Computed values

compound	symmetry	case	method	remark	result
corundum (alumina)	-	point defect C_O, charge +3, spin 1/2, about C1 symmetry, nucleus: O with 4 Al at 1.85 to 2.00 Å, 2.51 Å from the atom with the most spin	r2SCAN on HSE06 geometries	in a test radical the isotropic part was over 25% off the all-electron value	¹⁷O isotropic hyperfine coupling constant -19.7 MHz; b(¹⁷O) in A∥ = a + 2b -7.03 MHz
α-quartz SiO2	P3221	As on Si's site next to interstitial F, charge -1, spin 1/2, about C1 symmetry, nucleus: O with 1 Si at 1.60 Å and 1 As at 1.86 Å, 1.86 Å from the atom with the most spin	PBEsol on HSE06 geometries	this charge is never the stable one	¹⁷O isotropic hyperfine coupling constant -76.5 MHz; b(¹⁷O) in A∥ = a + 2b -21.0 MHz; eQV_zz/h at the ¹⁷O nucleus -5.84 MHz; net unpaired spin inside the atomic Voronoi polyhedron 0.133 electrons
monoclinic hafnium oxide	-	point defect Sn_Hf, charge +1, spin 1/2, about C1 symmetry, nucleus: O with 1 Sn at 2.16 Å and 2 Hf at 2.17 to 2.24 Å, with the most spin	DD-PBE0 on HSE06 geometries	-	¹⁷O isotropic hyperfine coupling constant -43.8 MHz; b(¹⁷O) in A∥ = a + 2b -115 MHz; eQV_zz/h at the ¹⁷O nucleus -12.5 MHz; net unpaired spin inside the atomic Voronoi polyhedron 0.768 electrons
IGZO (InGaZnO4)	P2/m, no. 10	Si_Ga-Zn_Ga pair, Ga and Zn ordered in rows, charge +1, spin 1/2, about C1 symmetry, nucleus: O with 1 Zn at 1.97 Å and 3 In at 2.16 to 2.18 Å, 2.88 Å from the atom with the most spin	r2SCAN on HSE06 geometries	in a test radical the isotropic part was over 25% off the all-electron value	¹⁷O isotropic hyperfine coupling constant -8.88 MHz; b(¹⁷O) in A∥ = a + 2b -10.6 MHz